## amorphous SiO2 surface with an OH density of 4.1 nm⁻², reaction [CH2O3S]H* + RuO4 → [CH2O3S]ORuO2(OH)* at a full inhibitor layer of methanesulfonic acid (bound by MeSO3H + OH* → CH3SO3* + H2O; 3.4 per nm²), less one molecule per cell,, at a gas pressure of 10 Pa, in a 1.45 nm² simulation cell
transition-state theory on rev-vdW-DF2//r2SCAN+rVV10 results
remark: not checked against measurements; an unconfirmed saddle; one patch of a glass that a learned potential made; the slab has a lower form; with estimated vibrations
Arrhenius parameter Ea for the rate constant from the adsorbed state at 250 °C: 1.36 eV
lg(k/s⁻¹) for the reaction starting from the adsorbed state, 250 °C: -1.5
log10 of the backward rate constant (s⁻¹) at 250 °C: -1.2
log10 of the reaction probability per surface collision at 250 °C: -13.4

## TiN(111) ending in a complete oxygen layer at the would-be nitrogen sites, with every third O atom bonded to H, reaction O-H* + SiMe3(NMe2) → O-SiMe3* + HNMe2 (SiMe3(NMe2) = (dimethylamino)trimethylsilane), at a gas pressure of 10 Pa, in a 0.93 nm² simulation cell
transition-state theory on rev-vdW-DF2//r2SCAN+rVV10 results
remark: this method missed its lab check on sticking probabilities; a higher saddle may lie on the way
Arrhenius parameter Ea for the rate constant from the adsorbed state at 250 °C: 1.58 eV
lg(k/s⁻¹) for the reaction starting from the adsorbed state, 250 °C: -5.3
log10 of the backward rate constant (s⁻¹) at 250 °C: -2.4
log10 of the reaction probability per surface collision at 250 °C: -13.5

## pristine Cu(111), reaction SiMe2(tBu)(NMe2) → C8H20NSi* + H* (by C-H scission; SiMe2(tBu)(NMe2) = (tert-butyl)(dimethylamino)dimethylsilane), at a gas pressure of 10 Pa, in a 0.88 nm² simulation cell
transition-state theory on r2SCAN+rVV10 results
remark: this method missed its lab check on sticking probabilities
Arrhenius parameter Ea for the rate constant from the adsorbed state at 250 °C: 0.81 eV
log₁₀ of the Arrhenius prefactor for the surface reaction starting from the adsorbed state, in s⁻¹, at 250 °C: 11.7
lg(k/s⁻¹) for the reaction starting from the adsorbed state, 250 °C: 3.9
log10 of the backward rate constant (s⁻¹) at 250 °C: 10.4
log10 of the reaction probability per surface collision at 250 °C: -5.3

## OH-terminated a-Al2O3 (7.2 groups/nm²) following O–H* + Ru(C5H4C2H5)2(g) → O–Ru(C5H4C2H5)* + C5H5C2H5(g), reaction Ru(EtCp)* + H2 → RuH(EtCp)* + H* (with that H on an atom that held the fragment), at a gas pressure of 10 Pa, in a 1.11 nm² simulation cell
transition-state theory on ωB97M-V//r2SCAN+rVV10 results
remark: not checked against measurements; one patch of a glass that a learned potential made; the adsorbed molecule has a nearly broken bond; the slab has a lower form
Arrhenius parameter Ea for the rate constant from the adsorbed state at 250 °C: 0.99 eV
lg(k/s⁻¹) for the reaction starting from the adsorbed state, 250 °C: 3.5
log10 of the forward rate per site in s⁻¹ at 250 °C, ignoring the reverse reaction: -5.9

## pristine Ru(0001), reaction Hf(NEtMe)4 → C12H31HfN4* + H* (by C-H scission; Hf(NEtMe)4 = tetrakis(ethylmethylamido)hafnium) at a full inhibitor layer of butanethiol (bound by BuSH → C4H9S* + ½ H2; 5.7 per nm²), at a gas pressure of 10 Pa, in a 1.57 nm² simulation cell
transition-state theory on rev-vdW-DF2//r2SCAN+rVV10 results
remark: not checked against measurements; from a constrained structure, not a true saddle; with estimated vibrations
Arrhenius parameter Ea for the rate constant from the adsorbed state at 250 °C: 5.96 eV
lg(k/s⁻¹) for the reaction starting from the adsorbed state, 250 °C: -47.6
log10 of the reaction probability per surface collision at 250 °C: -63.6

## NH2/NH-terminated amorphous Si3N4 (4.3 NH2/nm², 4.3 NH/nm²), reaction N-H* + WF6 → N-WF5* + HF at a full inhibitor layer of acetylacetone (enol) (bound by Hacac + NH2* → C5H7O2* + NH3; 3.4 per nm²), less one molecule per cell,, at a gas pressure of 10 Pa, in a 1.16 nm² simulation cell
transition-state theory on optB88-vdW//r2SCAN+rVV10 results
remark: not checked against measurements; from a constrained structure, not a true saddle; its edge-sharing tetrahedra may be unusually reactive; one patch of a glass that a learned potential made; the slab has a lower form; with estimated vibrations
Arrhenius parameter Ea for the rate constant from the adsorbed state at 400 °C: 1.53 eV
lg(k/s⁻¹) for the reaction starting from the adsorbed state, 400 °C: 1.2
log10 of the backward rate constant (s⁻¹) at 400 °C: 12.9
log10 of the reaction probability per surface collision at 400 °C: -10.9

## pristine W(110), reaction HfCp(NMe2)3 → C11H22HfN3* + H* (by C-H scission; HfCp(NMe2)3 = (cyclopentadienyl)tris(dimethylamido)hafnium) at a full inhibitor layer of HCOOH (bound by HCOOH → CHO2* + ½ H2; 7.4 per nm²), at a gas pressure of 10 Pa, in a 1.48 nm² simulation cell
transition-state theory on r2SCAN+rVV10 results
remark: not checked against measurements; the inhibitors move aside, over an unknown barrier; with estimated vibrations
Arrhenius parameter Ea for the rate constant from the adsorbed state at 250 °C: 1.28 eV
log₁₀ of the Arrhenius prefactor for the surface reaction starting from the adsorbed state, in s⁻¹, at 250 °C: 13.1
lg(k/s⁻¹) for the reaction starting from the adsorbed state, 250 °C: 0.7
log10 of the backward rate constant (s⁻¹) at 250 °C: 6.9
log10 of the reaction probability per surface collision at 250 °C: -13.5

## amorphous HfO2 with 6.7 OH per nm², reaction Hf(NMe2)4 → HfC8H24N4(H)* (in which the surface's O-H bond parts, with what it took from the surface in brackets; Hf(NMe2)4 = tetrakis(dimethylamido)hafnium) at a full inhibitor layer of 2,2,6,6-tetramethyl-3,5-heptanedione (enol) (bound by Hthd + OH* → C11H19O2* + H2O; 1.7 per nm²), 1.19 nm² cell, gas at 10 Pa
transition-state theory on r2SCAN+rVV10 results
remark: not checked against measurements; one patch of a glass that a learned potential made; with estimated vibrations
Arrhenius parameter Ea for the rate constant from the adsorbed state at 250 °C: 1.53 eV
log₁₀ of the Arrhenius prefactor for the surface reaction starting from the adsorbed state, in s⁻¹, at 250 °C: 10.0
lg(k/s⁻¹) for the reaction starting from the adsorbed state, 250 °C: -4.8
log10 of the backward rate constant (s⁻¹) at 250 °C: 2.4
log10 of the forward rate per site in s⁻¹ at 250 °C, ignoring the reverse reaction: -14.6

## pristine Mo(110), reaction MoCl5 → MoCl4* + Cl* at a full inhibitor layer of methanethiol (bound by MeSH → CH3S* + ½ H2; 7.8 per nm²), less one molecule per cell,, at a gas pressure of 10 Pa, in a 1.54 nm² simulation cell
transition-state theory on optB88-vdW//r2SCAN+rVV10 results
remark: not checked against measurements; each molecule is taken to wait as the bound ion; from a constrained structure, not a true saddle; the adsorbed precursor is ionized, so this holds only at about one per cell; the inhibitors move aside, over an unknown barrier; with estimated vibrations
Arrhenius parameter Ea for the rate constant from the adsorbed state at 400 °C: 1.27 eV
lg(k/s⁻¹) for the reaction starting from the adsorbed state, 400 °C: 2.5
log10 of the forward rate per site in s⁻¹ at 400 °C, ignoring the reverse reaction: 2.5